Formula & System & Functional & Remark & Result \\
\hline
reactant complex of the gas-phase abstraction Ru(CH2CHCH2)2(cod) + H → Ru(cyclo[CH2CH2CHCHCH2CHCHCH])(CH2CHCH2)2 + H2 & doublet; cod: 1,5-cyclooctadiene & r2SCAN-D4//ωB97X-D3(BJ) & not checked against measurements & ΔH(298 K) relative to separated reactants -80.0 kJ/mol \\
aqueous-phase reaction of HF and H3O⁺ with the Si cluster model Si(SiH3)3-SiH3 that breaks the Si–Si bond & with 3 extra waters treated explicitly, 1 mol L⁻¹ preassembled etchant, direct pathway involving no adduct & ωB97M-V/C-PCM//B3LYP-D4 & this method missed its lab check & Gibbs free energy barrier at 25 °C (largest rise from the reactants or any preceding minimum) 193.1 kJ/mol; common logarithm of the transition-state theory (TST) rate per bond per second with 1 molar pre-associated etchant at 25 °C -21.0 \\